Ba2Cr2CuF14 in C2/c was studied in r2SCAN+U, where its average Ba Bader charge equals 1.78 e, its average Cu Bader charge equals 1.44 e, its average Cr Bader charge equals 2.32 e and its average F Bader charge equals -0.69 e.

Within r²SCAN, CaLa2Cu2O7 in I4/mmm is found to have an average Ca Bader charge of 1.65 e, an average La Bader charge of 2.11 e, an average Cu Bader charge of 1.40 e and an average O Bader charge of -1.24 e.

La6Si2Te3S in C2/m was studied in r2SCAN+rVV10, where its average La Bader charge equals 1.56 e, its average Si Bader charge equals -1.92 e, its average Te Bader charge equals -1.33 e and its average S Bader charge equals -1.51 e.

Within r²SCAN, Ag3Mg4Pd in P4/mmm is found to have an average Mg Bader charge of 1.56 e, an average Pd Bader charge of -1.81 e and an average Ag Bader charge of -1.48 e.

C10H10O6 in P-1 was studied in r2SCAN+rVV10, where its average C Bader charge equals 0.53 e, its average H Bader charge equals 0.20 e and its average O Bader charge equals -1.22 e.

Within r²SCAN, Co3Sc2Zn in P63/mmc is found to have an average Sc Bader charge of 1.47 e, an average Co Bader charge of -0.78 e and an average Zn Bader charge of -0.61 e.

Within r²SCAN, BiCaFO2 in P21/m is found to have an average Ca Bader charge of 1.65 e, an average Bi Bader charge of 1.80 e, an average O Bader charge of -1.29 e and an average F Bader charge of -0.87 e.

SrCa2BN3 in P4/mmm was studied in r²SCAN, where its average Sr Bader charge equals 1.43 e, its average Ca Bader charge equals 1.45 e, its average B Bader charge equals 2.08 e and its average N Bader charge equals -2.14 e.

Ga3Y4Zn in Imm2 was studied in r²SCAN, where its average Y Bader charge equals 1.56 e, its average Zn Bader charge equals -1.43 e and its average Ga Bader charge equals -1.60 e.

Within r2SCAN+rVV10, AcCeNa2Se4 in P2/m is found to have an average Na Bader charge of 0.86 e, an average Ce Bader charge of 1.81 e, an average Ac Bader charge of 1.98 e and an average Se Bader charge of -1.38 e.

Within r²SCAN, CoNiPtV in Pmmm is found to have an average V Bader charge of 1.22 e, an average Co Bader charge of 0.03 e, an average Ni Bader charge of -0.14 e and an average Pt Bader charge of -1.10 e.

Within r²SCAN, CaAgIn in P-62m is found to have an average Ca Bader charge of 1.37 e, an average Ag Bader charge of -1.01 e and an average In Bader charge of -0.36 e.